Computed values

formula; space group; case; theory; remark; result
rubidium hafnium oxide (Rb2Hf2O5); P4/mmm; Ba replacing Rb (20-fold site), 1 in 8; DFT (PBE); doubtful; calculated largest energy gap near the Fermi level 1.775 eV
cadmium zinc sulfide (CdZn5S6); P3m1; -; HSE06@PBE; -; "calculated largest energy gap near the Fermi level 2.728 eV; calculated E_LUMO − E_HOMO 2.728 eV"
Zr3Ge3N8; R3; -; PBE0@PBE; -; "calculated largest energy gap near the Fermi level 2.946 eV; calculated E_LUMO − E_HOMO 2.946 eV"
In7PAs6; R3; -; HSEsol; -; "calculated largest energy gap near the Fermi level 0.399 eV; calculated E_LUMO − E_HOMO 0.399 eV"